DFT results

CHCHO adsorbed on the Ir (211) facet was studied in rev-vdW-DF2, where its net QTAIM charge on the adsorbate equals -0.44 e, its work function change upon adsorption at one adsorbate per 1.09 nm² equals -0.47 eV and its top harmonic vibrational frequency of the adsorbed species equals 2995 cm⁻¹.